DFT results

| crystal | symmetry | method | result |
|---|---|---|---|
| Pb2SnNbO6 | R3m | SOGGA | density of states within about 0.2 eV of the Fermi energy 0.284 states/eV per atom |
| PbNiFe₂ | No. 216 | DFT (PBEsol) | density of states within about 0.2 eV of the Fermi energy 0.723 states/eV per atom; mean magnitude of the group velocity on the Fermi surface 3.510 10⁵ m/s; spin polarization around the Fermi energy -40.21 %; G_VRH 35.28 GPa; Hill Young's modulus E_H 98.30 GPa; elastic stiffness coefficient c11 167.5 GPa |